Simulation summary

At the DFT-HSE06 level, GaScN2 (Cm) (-2% [010] uniaxial strain) shows a computed smallest direct gap of 3.178 eV, an energy relative to the unstrained cell of 3.279 meV/atom and a uniaxial stress, positive in tension of -4.252 GPa. According to HISS, ZnCu2SiSe2Te2 (Fmm2) (+1% [001] uniaxial strain) has a computed smallest direct gap of 1.398 eV, an energy relative to the unstrained cell of 0.394 meV/atom and a uniaxial stress, positive in tension of 0.539 GPa.